When a single copper impurity atom in Sc₃S₄ (No. 12) is calculated with r2SCAN (remark: it replaces Sc), the heat of solution ΔH_sol at the solubility limit is 1.00 eV and the ΔV is 3.5 Å³ per solute atom.
We ran PBE0 on interstitial copper (Cuᵢ) in baddeleyite-type HfO₂ and found that its E(3+/2+) - E_VBM is 0.96 eV, its E(2+/+) - E_VBM is 2.79 eV and its E(+/-) - E_VBM is 5.25 eV.
We ran r2SCAN+rVV10 with HSE06 band edges on nitrogen at the sulfur position (NS) in AsSF (No. 11) (remark: further charges may be stable) and found that its E(0/-) - E_VBM is 1.57 eV and its E_CBM - E(0/-) is 1.88 eV.
We ran r2SCAN on the (001) surface of BaPdGe₃ (No. 107) (top layer a half layer of Ba, then Ge) and found that its work function is 2.23 eV.